DFT results

We ran r2SCAN+D3(BJ) on As$_2$S$_2$Se (space group R3m, No. 160) (on the lattice of Sb2S2Se) and found that its mean nearest-neighbour (NN) spacing is 2.655 Å and its average As-site bond length (6 nearest neighbors) is 2.701 Å. When ordered Hg$_{0.5}$Cd$_{0.5}$S (space group P3m1, No. 156) (on the lattice of HgZnS2) is calculated with PBEsol, the mean nearest-neighbour (NN) spacing is 2.426 Å and the average Cd-site bond length (4 nearest neighbors) is 2.424 Å. We ran r2SCAN on Be$_2$CuInS$_4$ (space group I$\bar{4}$2m, No. 121) (on the lattice of Be2CuGaS4) and found that its mean nearest-neighbour (NN) spacing is 2.154 Å and its average In-site bond length (4 nearest neighbors) is 2.406 Å. We ran r2SCAN on Cu$_7$Al (space group Fm$\bar{3}$m, No. 225) (on the lattice of Rh7Al) and found that its mean nearest-neighbour (NN) spacing is 2.683 Å and its average Cu-site bond length (12 nearest neighbors) is 2.683 Å. When Fe$_2$Si (space group P$\bar{3}$m1, No. 164) (+1% biaxial strain in the (0001) plane, other dimensions held) is calculated with PBEsol, the mean nearest-neighbour (NN) spacing is 2.372 Å, the shortest bond length from Fe to its first coordination sphere is 2.364 Å and the distance from iron to the furthest atom in its first coordination sphere is 2.423 Å. When NaLiZrSe$_3$ (space group C2/m, No. 12) (+1.6% biaxial strain in the (001) plane, other dimensions held) is calculated with HSE06, the mean nearest-neighbour (NN) spacing is 2.752 Å, the shortest bond length from Se to its first coordination sphere is 2.700 Å and the distance from selenium to the furthest atom in its first coordination sphere is 3.008 Å. We ran r2SCAN+D3(BJ) on SbSBr (space group P3m1) (on the lattice of InSBr) and found that its mean nearest-neighbour (NN) spacing is 2.742 Å and its average Sb-site bond length (3 nearest neighbors) is 2.632 Å. We ran r2SCAN on SrSeO$_4$ (space group I4$_1$/a, No. 88) (-2.25% biaxial strain in the (001) plane, other dimensions held) and found that its mean nearest-neighbour (NN) spacing is 1.791 Å, its shortest bond length from Se to its first coordination sphere is 1.641 Å and its distance from selenium to the furthest atom in its first coordination sphere is 1.641 Å. We ran r2SCAN on Tl$_2$SrPb$_2$Se$_4$ (space group C2/m, No. 12) (on the lattice of Cs2SrPb2Se4) and found that its mean nearest-neighbour (NN) spacing is 2.935 Å and its average Tl-site bond length (14 nearest neighbors) is 4.154 Å. We ran PBEsol on HgTaPd (space group P4/nmm, No. 129) (on the lattice of HgHfPd) and found that its mean nearest-neighbour (NN) spacing is 2.812 Å and its average Ta-site bond length (14 nearest neighbors) is 3.016 Å. We ran r2SCAN on Ta$_2$NbV$_3$Mn$_6$ (space group Cmmm, No. 65) (+3% biaxial strain in the (010) plane, other dimensions held) and found that its mean nearest-neighbour (NN) spacing is 2.565 Å, its shortest bond length from V to its first coordination sphere is 2.541 Å and its distance from vanadium to the furthest atom in its first coordination sphere is 2.592 Å. We ran PBEsol on SrPtP2 (space group P2/m) (on the lattice of SrPtAs2) and found that its mean nearest-neighbour (NN) spacing is 2.551 Å and its average P-site bond length (3 nearest neighbors) is 2.418 Å. We ran r2SCAN on Ba$_2$AgP (space group R$\bar{3}$m, No. 166) (on the lattice of Ba2AgAs) and found that its mean nearest-neighbour (NN) spacing is 3.333 Å and its average P-site bond length (6 nearest neighbors) is 3.235 Å. When VCo$_3$S$_4$ (space group P$\bar{4}$3m, No. 215) (on the lattice of VCo3Se4) is calculated with r2SCAN, the mean nearest-neighbour (NN) spacing is 2.214 Å and the average S-site bond length (4 nearest neighbors) is 2.242 Å. When GeSe (space group R$\bar{3}$m, No. 166) (on the lattice of GeTe) is calculated with r2SCAN+rVV10, the mean nearest-neighbour (NN) spacing is 2.636 Å and the average Se-site bond length (3 nearest neighbors) is 2.636 Å. We ran HSE06+D3 on Al$_2$TeS$_4$ (space group C2/m, No. 12) (on the lattice of Ga2TeS4) and found that its mean nearest-neighbour (NN) spacing is 2.293 Å and its average Al-site bond length (4 nearest neighbors) is 2.279 Å. We ran r2SCAN on ScAlCO (space group P63mc) (+1.6% uniaxial strain along [1-100], other dimensions held) and found that its mean nearest-neighbour (NN) spacing is 1.956 Å, its shortest bond length from C to its first coordination sphere is 2.045 Å and its distance from carbon to the furthest atom in its first coordination sphere is 2.061 Å. When Zr$_3$CuAl$_3$Sn$_2$ (space group P$\bar{6}$2m, No. 189) (on the lattice of Zr3CuAl3Ge2) is calculated with r2SCAN, the mean nearest-neighbour (NN) spacing is 2.557 Å and the average Sn-site bond length (9 nearest neighbors) is 2.800 Å. When YLuInF$_7$ (space group Amm2, No. 38) (on the lattice of LuScInF7) is calculated with r2SCAN, the mean nearest-neighbour (NN) spacing is 2.211 Å and the average Y-site bond length (7 nearest neighbors) is 2.174 Å. We ran r2SCAN on ε-FeSi (+3% biaxial strain in the (001) plane, other dimensions held) and found that its mean nearest-neighbour (NN) spacing is 2.290 Å, its shortest bond length from Fe to its first coordination sphere is 2.290 Å and its distance from iron to the furthest atom in its first coordination sphere is 2.767 Å. We ran r2SCAN on InCl (space group Cmcm, No. 63) (+1.5% biaxial strain in the (001) plane, other dimensions held) and found that its mean nearest-neighbour (NN) spacing is 2.814 Å, its shortest bond length from Cl to its first coordination sphere is 2.814 Å and its distance from chlorine to the furthest atom in its first coordination sphere is 3.172 Å. When MgAg$_2$SiSe$_4$ (space group I$\bar{4}$, No. 82) (on the lattice of MgAg2SiS4) is calculated with r2SCAN, the mean nearest-neighbour (NN) spacing is 2.319 Å and the average first-shell bond length around the Se site is 2.215 Å. We ran r2SCAN on CaHfPt$_2$Sn (space group I$\bar{4}$m2, No. 119) (on the lattice of CaTiPt2Sn) and found that its mean nearest-neighbour (NN) spacing is 2.728 Å and its average Hf-site bond length (8 nearest neighbors) is 2.825 Å. When Cu$_2$InScO$_4$ (space group C2/m, No. 12) (on the lattice of Cu2InAlO4) is calculated with r2SCAN, the mean nearest-neighbour (NN) spacing is 1.854 Å and the average Sc-site bond length (6 nearest neighbors) is 2.054 Å.